crystal & case & method & remark & result \\
\hline
O-substituted β-Si$_{3}$N$_{4}$(10-10) (initially bare, 2 N → 3 O per site, 4.5 sites/nm²) & 1.32 nm² cell & HSE06//r2SCAN+rVV10 & a rebuilt layer, which a real surface needn't reach; the slab may be too thin & change in vacuum level on surface modification, aligned to the potential in the slab interior -0.84 eV \\
clean α-Al$_{2}$O$_{3}$(0001) & O atom (bonded to C and Al, and to Al of the surface) of intact adsorbed AlMe2(OiPr), coverage 0.73 per nm² & PBEsol ΔSCF on r2SCAN+rVV10 geometries & its lab check passed, but had no case like this; at best metastable, as a reacted form is lower & O 1s XPS binding energy referred to the vacuum level of the surface before adsorption and calibrated to a single measured peak 537.52 eV; O 1s CLS relative to the substrate component 2.05 eV \\